reaction Ru(C6H6)(chd)* → Ru(chd)* + C6H6* on Ru(0001) precovered with 3.8 NH per nm², 1.59 nm² cell, chd: 1,3-cyclohexadiene / harmonic transition-state theory on rev-vdW-DF2 (remark: this method missed its lab check on clean surfaces' barriers; the path may rise further; only an estimate, as no saddle converged; may be too fast, as any rise to the separated fragments isn't counted) / log10 of the forward rate constant in s⁻¹ at 200 °C: 2.9 / log10 of the forward rate constant in s⁻¹ at 300 °C: 4.5 / log10 of the forward rate constant in s⁻¹ at 400 °C: 5.7
the reaction CH3C(CH2)(CH3)NH2* → CH3C(CH)(CH3)NH2* + H* on Mo(110) / harmonic transition-state theory on optB88-vdW//rev-vdW-DF2 (remark: the same calculation in rev-vdW-DF2 missed its lab check on barriers) / log10 of the forward rate constant in s⁻¹ at 200 °C: 8.9 / log10 of the forward rate constant in s⁻¹ at 300 °C: 9.6 / log10 of the forward rate constant in s⁻¹ at 400 °C: 10.1 / 300 °C reverse rate constant per site at unit coverages, log10(k/s⁻¹): 3.5